First-principles data

- Sr2AlNbO6 (Fm-3m): revPBE (remark: of the electrons alone, at long wavelengths) refractive index 2.14, birefringence 0.000
- rock-salt lithium chloride, on the r2SCAN+rVV10 structure: r2SCAN (remark: of the electrons alone, at long wavelengths) refractive index 1.69, birefringence 0.000; vs observed: refractive index 1.662 (NaCl type, at 589 nm, 291 K)
- diamond (carbon): PBE+D3 (remark: of the electrons alone, at long wavelengths) refractive index 2.41, birefringence 0.000; vs observed: refractive index 2.42 (diamond, average index); C (graphite, P63/mmc): size of the birefringence 0.5 (single crystal)
- X2-Y2SiO5 (C2/c), on the r2SCAN structure: r2SCAN with independent particles and G0W0's gap, at 589 nm refractive index 1.75, birefringence 0.0226; vs observed: refractive index 1.8 (monoclinic C, single crystal)
- triphylite (LFP): HSE06+D3 (remark: D3 may have made this false; of the electrons alone, at long wavelengths) refractive index 1.71, birefringence 0.00988; vs observed: refractive index 1.7 (triphylite, at 589 nm, middle principal value), size of the birefringence 0.007 (triphylite, at 589 nm)
- α-lithium zinc phosphate: PBE (remark: of the electrons alone, at long wavelengths) refractive index 1.63, birefringence 0.0116
- K2Mo3O10 (C2/c): BLYP (remark: of the electrons alone, at long wavelengths) refractive index 1.72, birefringence 0.102
- B2 cesium iodide: RPBE (remark: of the electrons alone, at long wavelengths) refractive index 1.70, birefringence 0.000; vs observed: refractive index 1.7 (approximate)